Computed values

PbO (Ibam, #72) was studied in r2SCAN+rVV10, where its ρ equals 9.61 g/cm³, its E_compound − E_competing phases equals 6 meV/atom and its E_coh equals 4.24 eV atom⁻¹. In experiments on PbO (phase not stated), the density is 9.53 g/cm³ and the cohesive energy is 661.5 kJ/mol (standard enthalpy of atomisation at 298 K). RbThSnP3 (Cmcm, #63) was studied in r2SCAN+rVV10, where its ρ equals 4.88 g/cm³, its E_compound − E_competing phases equals 144 meV/atom and its E_coh equals 4.29 eV atom⁻¹. The (100) surface of La3CSb (P4/mbm) was studied in r²SCAN, where its surface formation energy equals 0.7 J m-2. Within r2SCAN+rVV10, YCdAsSe (P3m1, #156) is found to have a shear elastic modulus of 23 GPa and a Young's modulus (Y) of 62 GPa. Within r²SCAN, the (111) surface of Zn2P2S6 (C2/m) (remark: perhaps lowered by a distortion) is found to have a surface formation energy of 0.1 J m-2. HoCuZn2O4 (P-3m1) was studied in HSE, where its ΔE_f equals -2.0 eV atom⁻¹. BSe (R3m, #160) was studied in r2SCAN+rVV10, where its B_0 equals 52 GPa. Within r²SCAN, the (1 2 1) surface of Hf6MnOs5 (Immm, #71) (no spin) is found to have a work function Φ of 3.9 eV. Within r²SCAN, Mg35Se (P-6m2, #187) is found to have a ΔE_f of 0.0 eV atom⁻¹. Within HSE, Bi2SeS3 (Cmc21, #36) is found to have a calculated electronic band gap of 1.6 eV. Ti3WN5 (Cmmm, #65) was studied in r²SCAN, where its atomic volume equals 10 Å^3/atom. Within r²SCAN, KGdI4 (P-1, #2) is found to have a ΔE_f of -1.6 eV atom⁻¹. Ta4AsS (P4mm, #99) was studied in r²SCAN, where its Wulff-averaged surface energy equals 0.51 J m-2, its relative area of the most exposed facet family in the Wulff construction equals 81 %, its equilibrium morphology flatness equals 8.05, its elongation ratio of the Wulff shape equals 1 and its particle sphericity from the Wulff construction equals 0.49. The (0 0 1) surface of MgIr5Ag2 (P2/m, #10) (slab: large) was studied in r²SCAN, where its H2O adsorption energy using the regularized-restored SCAN (r²SCAN) functional equals -0.42 eV, its NH3 adsorption energy using the regularized-restored SCAN (r²SCAN) functional equals -0.95 eV and its H2O adsorption energy minus NH3 adsorption energy with the r2SCAN meta-GGA functional equals 0.53 eV. CdRhO3 (R-3) was studied in r²SCAN, where its net spin moment equals 0.2 μ_B/atom. Within r2SCAN+U, Mg6ThO8 (P4/nmm, #129) is found to have an atomic volume of 11 Å^3/atom.